## bare TiN(100) versus amorphous SiO2 with 4.1 OH per nm², initial uptake of (2,4-dimethylpentadienyl)(ethylcyclopentadienyl)ruthenium after the inhibitor acetic acid (100 Pa; a full layer wherever it stays), precursor at 10 Pa
transition-state theory on rev-vdW-DF2//r2SCAN+rVV10 (no better than guessing on published processes) results
remark: this method missed its lab check on sticking probabilities; first steps on ideal surfaces, not a film's selectivity; one patch of a glass that a learned potential made; the slab has a lower form; this approach missed its lab check on selectivity; uptake on SiO2 is rough; uptake on TiN(100) may be too low
log10 of the uptake rate on TiN(100) over that on SiO2 (150 °C): -51.1